| Compound | System | Method | Remark | Result |
|---|---|---|---|---|
| a-SiO₂ | reaction Si-O + H2O → Si-OH + H-O of one molecule with one Si-O bond, final state, one representative site with initial d(Si–O) = 1.63 Å and ∠Si–O–Si = 126°, attacked Si neighbors 4 O, leaving O neighbors 2 Si | r2SCAN+rVV10 | a learned potential made the glass | distance from the attacked Si to the leaving O 3.34 Å; distance from the attacked Si to the molecule's O 1.64 Å; distance from the molecule's O to the transferred H 1.64 Å; distance from the leaving O to the transferred H 0.98 Å |
| organosilicate glass (SiCOH) in porous form (methyl:Si = 2:3, cell formula Si₂₇C₁₈O₄₅H₅₄) | reaction Si-O + HCl → Si-Cl + H-O of one molecule with one Si-O bond, product of attack on Si bonded to 3 O and 1 C at one representative 1.62 Å bond, displacing O bonded to 2 Si at 150° to that bond | r2SCAN+rVV10 | the glass is a bond-switching model | distance from the attacked Si to the leaving O 3.27 Å; distance from the attacked Si to the molecule's Cl 2.05 Å; distance from the molecule's Cl to the transferred H 3.02 Å; distance from the leaving O to the transferred H 0.97 Å |